| Crystal | Space group | Method | Result |
|---|---|---|---|
| Cs2Zn3Te4 | Ibam, orthorhombic | r2SCAN | shear modulus G 12 GPa; Young's modulus E 30 GPa |
| Te4O9 | R-3 | evGW0 | calculated band gap 4.38 eV |
| LiPd7As2 | I4/mmm, tetragonal | r2SCAN | crystallographic density D_x 9.47 g cm⁻³; energy above the lowest-energy combination of other phases 55 meV atom⁻¹; cohesive energy 3.97 eV atom⁻¹; DOS at E_F 0.36 per eV per atom |
| FeZn6 | Fm-3m, cubic | r2SCAN | calculated band gap 0.00 eV |
| Sc3Ga5O12 | P-1 | HSE06 | calculated band gap 5.09 eV |
| CdAlAsSe | R3m | LDA | calculated band gap 1.04 eV |
| Hf2CoIn(210) slab | Fm-3m, cubic | r²SCAN+rVV10 | WF 4.13 eV |
| Nb5S4(130) slab | I4/m, tetragonal | r2SCAN | surface energy per unit area 1.10 J m-2 |